t-phase HfO2 (P42/nmc) with 6.25% Tb (cation-site basis) and 1.56% compensating O vacancies (O-site basis), σ = 0, single SQS configuration, Hf30Tb2O63 by r2SCAN (remark: not checked against measurements; the tetragonal cell is distorted, and is tetragonal only on average; the atoms moved further after the cell was relaxed, which leaves some stress; 4f levels left out) → calculated band gap (counting any defect levels) 4.85 eV
CH3CH2I* → CH3CHI* + H* on Ru(0001) with 1.3 hfac ligands per nm² preadsorbed, 1.59 nm² cell, hfac: hexafluoroacetylacetonate by RPBE//rev-vdW-DF2 (remark: not checked against measurements) → reaction energy (each species adsorbed separately) 0.25 eV
cubic Y2O3 (space group Ia-3), (Va_Y + N_O) complex, charge -1, spin 1/2, on the Y site with 6 O at a mean 2.28 Å, about C1 symmetry, nucleus: O with 4 Y at 2.26 to 2.34 Å, 2.89 Å from the atom with the most spin by PBEsol on HSE06 geometries (remark: this charge is never the stable one) → isotropic ¹⁷O hyperfine coupling a -5.58 MHz, axial ¹⁷O hyperfine coupling b (A∥ = a + 2b) -4.26 MHz, quadrupole coupling eQVzz/h of ¹⁷O -0.90 MHz, net spin on the atom (in its Voronoi cell) 0.029 electrons
amorphous oxide with a metal composition of In:Ga:Zn = 5:1:3, O atom (bonded to 3 In and 1 Zn; 3.36 Å from the defect) at an O vacancy holding one H (charge -1; as H on metal; the missing O was bonded to 4 In; nearest metals In at 1.7 Å, In at 1.8 Å, In at 2.2 Å, In at 2.4 Å and Zn at 3.2 Å) by r2SCAN (remark: such values missed their lab check; a learned potential made the glass; it may ionize in a larger cell; metals trap two of the electrons, and in HSE06 such forms are almost never as stable as charge +1) → quadrupole coupling C_Q of ¹⁷O 1.32 MHz, field-gradient asymmetry η 0.57
interface-adjacent O vacancy for o-Hf0.5Zr0.5O2(100) on a-Al2O3, 5.9 Å into the orthorhombic Hf0.5Zr0.5O2 from interface 1, total charge 0, reaction: among the atoms of the O vacancy + H2, a step that breaks Zr-H and Hf-H and forms Hf-H by RPBE (remark: one path at one site in one model; the start was held apart, and is no minimum; not checked against measurements) → energy of the initial state relative to the neutral site alone and H2 in the gas 0.17 eV
Ga-Zn-O in the amorphous phase (Ga:Zn at. ratio 5:1), Zn atom (neighbours O at 1.91, 1.96, 2.02 and 2.05 Å; nearest metal Ga at 2.72 Å), quenched, defect-free, sample ID 6 by r2SCAN ΔSCF (remark: not checked against measurements; a learned potential made the glass) → core-level Zn 2p binding-energy shift (relative to its element's mean in the defect-free film) 0.04 eV
amorphous oxide with a metal composition of In:Ga:Zn = 1:3:2, Ga atom (bonded to 4 O; to 5 O without the defect; 2.03 Å from the defect) at an O vacancy (charge 0; the missing O was bonded to 1 In, 2 Ga and 1 Zn; nearest metals In at 1.6 Å, Ga at 2.0 Å, Zn at 2.1 Å, Ga at 2.2 Å and Zn at 3.6 Å) by r2SCAN (remark: not checked against measurements; a learned potential made the glass; with the core hole its sign may differ) → initial-state Ga 1s binding-energy shift (relative to its element's mean in the defect-free film) 0.28 eV, initial-state Ga 1s binding-energy shift (relative to the same atom without the defect) 0.27 eV
clean monoclinic HfO2(-111) surface, band of the Hf-F stretch of F bonded to Hf and Mo (mixed with the Mo-F stretch of F bonded to Hf and Mo; the 2nd highest in wavenumber of 3 such; one mode per cell) at the reacting site after the step MoF6 → MoF5* + F*, lateral cell size 1.3 nm² by rev-vdW-DF2 (remark: other bonds also changed, which the equation doesn't show; the product may have lower forms) → mean length of the stretching bonds 2.127 Å